According to DFT (PBEsol), Ge substituting for Si in SrSiO3 [Pna21] (1 in 8) has a substitution energy of 3.59 eV.
At the DFT (r2SCAN) level, CaLaAuZn [F4̄3m, cubic] shows a density of states within about 0.2 eV of the Fermi level of 0.658 states/eV per atom and a mean Fermi velocity of 4.359 10⁵ m/s.
At the DFT (PBEsol) level, WSi₂C₃ [Imm2, orthorhombic] shows a density of states within about 0.2 eV of the Fermi level of 0.484 states/eV per atom.
According to r²SCANh, ordered In₀.₃₇₅Ga₀.₆₂₅P₀.₂₅As₀.₇₅ [Cm, monoclinic] has a calculated widest gap near the Fermi level of 0.822 eV and a calculated gap between filled and empty levels of 0.822 eV.
According to HSE06+D3(BJ), an atomically thin sheet of V₂Sn₃S₁₀ [C2/m, monoclinic] (1 layer) has a magnetic moment of 0.13 μB/atom.
At the rVV10 level, a neutral Y vacancy in YAuSi [P63/mmc] (24-atom cell) shows a density of states within about 0.4 eV of the Fermi level of 0.529 states/eV per atom.
According to N12, SrZn11 [I41/amd] has a density of states within about 0.4 eV of the Fermi level of 0.201 states/eV per atom.
According to hybrid DFT (HSE06), a SrMn₂F₆(101̄1) slab [P3̄1m, trigonal] (7.0 Å film) has a calculated band gap of 4.50 eV.
According to DFT (PBEsol), CoNi2Te2 [Ibam] has a volume of 15.7 Å³/atom.
At the r²SCAN+D3(BJ)-ATM level, the point defect Heᵢ (q = 0) in Zr₆AuGa [Pm3̄, cubic] (32-atom cell) shows a density of states within about 0.4 eV of the Fermi level of 0.790 states/eV per atom.
At the DFT (r2SCAN) level, the point defect V_Ga (q = 0) (site 2 of 2) in ordered Ga₀.₂₅Al₀.₇₅As [R3m, rhombohedral] (48-atom cell, from the pure elements) shows a formation energy of 4.02 eV.
According to DFT (r2SCAN), the point defect V_As (q = 0) (site 2 of 4) in Ga₇P₃As₄ [R3m, rhombohedral] (42-atom cell, from the pure elements) has a formation energy of 3.68 eV.
At the DFT (PBEsol) level, the point defect Sn_P in RbPS₃ [Immm, orthorhombic] (1 in 8) shows a substitution energy of 1.36 eV.
At the DFT (PBEsol) level, Fe₅Pt₂Pd₂Ni [P4mm, tetragonal] shows a volume of 12.8 Å³/atom.
At the DFT (PBEsol) level, Mg₂Pd₄Sn₃ [C2/m, monoclinic] shows a density of states within about 0.2 eV of the Fermi level of 0.349 states/eV per atom.
At the hybrid DFT (HSE06) level, an atomically thin sheet of SbS₂ shows a height between the outermost atoms of 2.421 Å.
At the DFT (r2SCAN) level, the point defect Sc_Er in elpasolite Cs₂NaErCl₆ (1 in 4) shows a spin polarisation near the Fermi level of -100 %, a net spin moment of the cell of 9 μB and a largest spin moment on one atom of 2.918 μB.
At the hybrid DFT (HSE06) level, a Co₄Ni₃(0001) slab [P6₃/m, hexagonal] (7.9 Å film) shows a density of states within about 0.2 eV of the Fermi level of 0.278 states/eV per atom, a spin polarisation near the Fermi level of -2.95 % and a largest spin moment on one atom of 2.123 μB.
According to DFT-LDA, Ir3Rh2 [I4/mmm] has a density of states within about 0.4 eV of the Fermi level of 1.118 states/eV per atom.
At the DFT (PBEsol) level, an IrSnSe(010) slab [P2₁/c, monoclinic] (9.5 Å film) shows a surface energy of 1.27 J/m2.
According to hybrid DFT (HSE06), a BaCaPb(101) slab [P4/nmm, tetragonal] (17.8 Å film) has an ionization potential of 3.80 eV.
At the DFT (r2SCAN) level, the point defect Bᵢ (q = 0) in ordered Ca₄Sb₂.₅P₀.₅ [I4̄, tetragonal] (28-atom cell) shows a largest shift of a host atom of 0.724 Å.
At the PET-MAD-S 1.6 (machine-learned potential) level, a K₂TlVSe₄(001) slab [I4̄2m, tetragonal] (7.6 Å film) shows a surface energy of 0.19 J/m2.
According to r²SCAN+rVV10, an atomically thin sheet of CaThBr₆ [Pmma, orthorhombic] (1 layer) (remark: doubtful: a label or description may not fit the structure that was computed) has a cleavage energy of 0.24 J/m2.